r2SCAN meta-GGA predicts that CaPtGa3 in Cmcm has a real dielectric function ε1(633 nm) of -2.3 and an absorptive part ε2 of the complex permittivity for 633 nm light of 21.

r2SCAN meta-GGA predicts that Ba5Ru2O10 in C2221 has an electron effective mass along [010] of 2.2 m_e and a conduction-band effective mass along a of 6.3 m_e.

r2SCAN meta-GGA predicts that YScTeSe in R3m has a perceptual lightness L* of 64, an a* (CIELAB colour) of 8, a CIELAB yellow-blue coordinate b* of 13 and a colour coordinate C* (CIELAB) of 16.

r2SCAN meta-GGA predicts that SrAu4Sn12 in Im-3 has an electronic density of states at the Fermi level N(EF) of 0.35 per eV per atom.